Calculated properties

We ran rev-vdW-DF2 on the reaction cyclo[C(CH2CH3)(SiH2)CHCHCHCH]* → cyclo[C(CH2CH3)(SiH)CHCHCHCH]* + H* on Ni/Si-terminated NiSi(111) (remark: the surface itself rearranges; a lower path, on which other bonds change too, may exist; the barrier may be too low, as DFT didn't follow the whole path) and found that its length of the breaking Si-H bond in the transition state is 2.06 Å, its magnitude of the imaginary vibrational wavenumber at the saddle point, slab kept rigid is 505 cm⁻¹, its Bader charge on the adsorbate in the transition state (net) is -1.80 e and its E_ZPE(TS) − E_ZPE(IS) is -0.08 eV.

When the reaction GeH4 → GeH3* + H* (opening one of the surface's Si-O bonds) on amorphous SiO2 dried to 1.4 free OH per nm², with strained Si atoms exposed (1.45 nm² supercell) is calculated with r2SCAN+rVV10 (remark: not checked against measurements; one patch of a glass that a learned potential made; the slab has a lower form), the reaction energy from the separated reactants to the adsorbed products is -1.10 eV.